Simulation summary

## clean (100) surface of silicon with p(2×2) ordering of buckled dimers, surface Si atom (bonded to 3 Si, and to N of the adsorbate; 0.3 Å below the adsorbate-free surface's top heavy atom; one of 2 alike) beside reacted Ta(NMe2)5 (split into C6H18N3Ta (on Si) and 2 × C2H6N (on Si)), adsorbate coverage of 0.85 per nm²
r2SCAN ΔSCF on r2SCAN+rVV10 geometries results
remark: its lab check passed, but had no case like this; other products may be lower
Si 2p3/2 BE (vs. E<sub>vac</sub> of the adsorbate-free surface, one-point calibration to experiment): 104.80 eV
silicon 2p3/2 core-electron binding energy shift (ΔCEBE) from the same level in the substrate: 0.55 eV
Si 2p3/2 initial-state shift vs. the substrate line: 0.34 eV
final-state component of the Si 2p3/2 CLS (referenced to the substrate line): 0.21 eV